Computed values

| Crystal | Space group | Case | Functional | Mean distance to the nearest neighbour [Å] | Shortest distance from Mg to its first shell of neighbours [Å] | Longest distance from Mg to its first shell of neighbours [Å] |
|---|---|---|---|---|---|---|
| MgLa2Zn3 | P4/mmm | +4.5% shear strain between [110] and [001] | r²SCAN | 2.993 | 2.827 | 2.952 |